Within r2SCAN+rVV10, a MoS2 multilayer of 6 layers in the AbA BcB CaC BcB CaC BcB stacking order (anion positions in capital letters, lowest atomic plane first) (remark: not checked against measurements) is found to have a theoretical VBM–CBM gap of 1.0 eV.
the step CH3CH(CH3)OH* → CH3CH(CH3)O* + H* on hfac-precovered Ir(111) (1.9 hfac/nm²) (1.61 nm² cell, hfac: hexafluoroacetylacetonate) was studied in harmonic transition-state theory on r2SCAN+rVV10//rev-vdW-DF2 (remark: the same calculation in rev-vdW-DF2 missed its lab check on clean surfaces' barriers; may be too fast, as any rise to the separated fragments isn't counted), where its base-10 logarithm of the forward reaction rate constant in s⁻¹ at 200 °C equals 4.5, its base-10 logarithm of the forward reaction rate constant in s⁻¹ at 300 °C equals 6.0 and its base-10 logarithm of the forward reaction rate constant in s⁻¹ at 400 °C equals 7.2.
Within rev-vdW-DF2, the decomposition of surface-bound SiClF3 to surface-bound SiF3 and Cl on Si-terminated ZrSi2(021) (c < a < b) (remark: DFT didn't follow the whole path) is found to have a Si–Cl distance in the transition state, breaking bond of 2.52 Å, a modulus of the imaginary harmonic frequency of the transition structure on a rigid slab of 91 cm^-1, a Bader charge on the adsorbate in the transition state (net) of -1.02 e and a zero-point energy correction to the forward activation energy of -0.04 eV.
an As vacancy near the pseudomorphic In0.5Al0.5As/In0.5Ga0.5As(001) interface (6.6 Å deep in In0.5Ga0.5As from interface 1, site coordinated by 2 Ga and 2 In) was studied in HSE06 hybrid DFT (remark: one site in one model; one charge is only metastable; the defect moves or rebonds away from this site; not converged with the cell's size; this method missed its lab check; includes rebonding), where its ΔQ = (Σ mi ΔR_i²)^½ between charge states -1 and -3 equals 12.6 amu^½ Å.
The reaction Ga-O + CH3OH → Ga-OCH3 + H-O of one molecule with one Ga-O bond in a-InGaZnO4 (at one 1.84 Å bond selected for low product energy, attacked Ga coordinated by 4 O, leaving O by 2 Ga and 1 Zn, its other bonds at 111° and 123° to the breaking bond) was studied in r2SCAN on r2SCAN+rVV10 geometries (remark: the same calculation in r2SCAN+rVV10 missed its lab check on reaction energies; a learned potential made the glass; other bonds change too; the search is unsure in glasses with a metal), where its product-state energy with the free molecule plus empty glass as the zero of energy (negative = more stable) equals 0.49 eV.
Within ωB97X-D3(BJ), the gas-phase protolysis TaH2Cp2F + HF → TaHCp2F2 + H2 is found to have an entropy of the singlet transition state relative to the separated reactants at 298 K and 1 bar of -144.5 J/(mol K) and a change in zero-point energy on going from the free reactants to the singlet transition state of 2.8 kJ/mol.
Within HISS + one-dimensional multiphonon theory with HSE06 coupling, a nearest-neighbor Zr_Ga–v_Ga pair in monoclinic Ga2O3 (at Ga sites with 4 O neighbors (average 1.84 Å) and 4 O neighbors (average 1.84 Å), spin moment 1 μB in the +1 charge state and 2 μB in the 0 charge state, with the +1 charge state in a metastable structure) (remark: it has rearranged away from the named sites; one charge is never the lowest (negative U); may be a broken-symmetry spin state; the host also self-traps holes; its two charges lie on unlike sites; from an extrapolated curve; such values missed their lab check badly, and real capture can be far faster) is found to have a hole trapping cross-section at 300 K, direct multiphonon mechanism, trap charge 0 before capture of 3.3e-15 cm².
A Ge_Mg center in MgZn3Se4 in #215 (ordered alloy) was studied in DD-RSH-CAM (remark: a charge may not be stable), where its zero-phonon line energy E_ZPL for capture of a hole by the defect with charge +1 equals 1.78 eV, its E_rel (h⁺ capture at q = +1) equals 0.69 eV, its ⟨ħω⟩ (h⁺ capture, initial q = +1) equals 22 meV, its lower bound on the HR factor for hole capture at charge +1 equals 31.2, its classical energy barrier for hole capture by multiphonon emission at charge +1 equals 0.43 eV and its PL peak position for radiative hole capture by the +1 charge state equals 1.09 eV.